Simulation summary

Task: estimate the r²SCAN result for 99Ru Mössbauer spectroscopy of Sc4TaRu5 (space group No. 123).
Answer: ⟨δ⟩ relative to Ru metal -0.09 mm/s

Task: estimate the r²SCAN result for the 99Ru Mössbauer spectrum of MgZr2Ru5Si2 (space group P4/mbm).
Answer: ⟨δ⟩ relative to Ru metal -0.33 mm/s

Task: estimate the r²SCAN result for 99Ru Mössbauer spectroscopy of Ta5NiRu6 (space group No. 71).
Answer: ⟨δ⟩ relative to Ru metal -0.06 mm/s

Q: What does r²SCAN give for 99Ru Mössbauer spectroscopy of Ni2Ru4Pt3 (space group No. 12)?
A: The ⟨δ⟩ relative to Ru metal is -0.08 mm/s.